compound & space group & method & cell volume per atom [A^3/atom] \\
\hline
ZnPtSr & Pnma & r2SCAN+rVV10 & 21 \\